crystal  space group  method  result
CuH$_4$Li$_3$  Pmn2$_1$  DFT-r2SCAN  average Bader charge of Li 0.87 e; average Bader charge of Cu 0.15 e; average Bader charge of H -0.69 e
B$_2$Fe$_8$YZr  P6/mmm  DFT-r2SCAN  average Bader charge of Y 1.66 e; average Bader charge of Zr 1.59 e; average Bader charge of Fe -0.20 e; average Bader charge of B -0.84 e
ordered Sr$_{0.8}$Ca$_{0.2}$Au  P4/mmm  DFT-r2SCAN  average Bader charge of Sr 1.35 e; average Bader charge of Ca 1.40 e; average Bader charge of Au -1.36 e
Cl$_5$GaNa$_4$  C2/m  DFT-r2SCAN  average Bader charge of Na 0.88 e; average Bader charge of Ga 0.72 e; average Bader charge of Cl -0.85 e
Li2TlAsBr6  R-3  r2SCAN+rVV10  average Bader charge of Li 0.91 e; average Bader charge of Tl 0.73 e; average Bader charge of As 1.06 e; average Bader charge of Br -0.60 e
Br$_6$InK$_2$Np  P2$_1$/c  r2SCAN+U  average Bader charge of K 0.87 e; average Bader charge of In 0.75 e; average Bader charge of Np 1.99 e; average Bader charge of Br -0.75 e
AlBa$_2$Ge$_3$Mg$_4$  P$\bar{4}$m2  DFT-r2SCAN  average Bader charge of Ba 1.18 e; average Bader charge of Mg 1.46 e; average Bader charge of Al -1.14 e; average Bader charge of Ge -2.35 e
As$_2$TiZr$_2$  P4/mbm  DFT-r2SCAN  average Bader charge of Zr 1.27 e; average Bader charge of Ti 0.90 e; average Bader charge of As -1.72 e